First-principles data

We ran r2SCAN+D3(BJ) on 2H-tungsten(IV) sulfide (P6_3/mmc, No. 194) (-1% uniaxial strain along [1-100]) and found that its mean lateral strain ε_lat is 0.187 %.
We ran DFT-r2SCAN on BeZnSe2 (P3m1, No. 156) (-4.5% uniaxial strain along [0001]) and found that its mean lateral strain ε_lat is 1.069 %.
We ran DFT-r2SCAN on ScTlSnBr6 (P312) (+1.5% uniaxial strain along [1-100]) and found that its mean lateral strain ε_lat is -0.715 %.
We ran DFT-r2SCAN on CuAu-ordered InGaP2 (P-4m2, No. 115) (-1% uniaxial strain along [001]) and found that its mean lateral strain ε_lat is 0.337 %.
When CdHgZn2S4 (R3m, No. 160) (-4.5% uniaxial strain along [11-20]) is calculated with DFT-HSE06, the mean lateral strain ε_lat is 1.395 %.
We ran DFT-r2SCAN on wurtzite ZnTe (P63mc) (-1.5% uniaxial strain along [11-20]) and found that its mean lateral strain ε_lat is 0.399 %.
We ran DFT-r2SCAN on HfZr2Ru3 (P4/mmm, No. 123) (-3% uniaxial strain along [001]) and found that its mean lateral strain ε_lat is 0.651 %.
When FePt2Ni (P4/mmm, No. 123) (-0.75% uniaxial strain along [001]) is calculated with DFT-r2SCAN, the mean lateral strain ε_lat is 0.271 %.
When InAlSb2 (R3m, No. 160) (+0.8% uniaxial strain along [11-20]) is calculated with DFT-HSE06, the mean lateral strain ε_lat is -0.201 %.
We ran DFT-HSE06 on hexagonal perovskite Ba5Ta4O15 (-0.8% uniaxial strain along [1-100]) and found that its mean lateral strain ε_lat is 0.223 %.
We ran DFT-r2SCAN on wurtzite zinc monoxide (P6_3mc, No. 186) (+1% uniaxial strain along [1-100]) and found that its mean lateral strain ε_lat is -0.371 %.
When Al3NP2 (P-4m2, No. 115) (+3% uniaxial strain along [001]) is calculated with DFT-r2SCAN, the mean lateral strain ε_lat is -0.943 %.
When Sr2Fe2OS2Cl2 (I4/mmm, No. 139) (+1% uniaxial strain along [001]) is calculated with DFT-r2SCAN, the mean lateral strain ε_lat is -0.159 %.
When RbLiZnF6 (P312, No. 149) (-0.75% uniaxial strain along [0001]) is calculated with DFT-r2SCAN, the mean lateral strain ε_lat is 0.221 %.
When Au2BrI (P-42_1m, No. 113) (-1% uniaxial strain along [110]) is calculated with r2SCAN+D3(BJ), the mean lateral strain ε_lat is 0.351 %.
When Mg2Pb3S5 (R-3m) (+1% uniaxial strain along [1-100]) is calculated with DFT-r2SCAN, the mean lateral strain ε_lat is -0.297 %.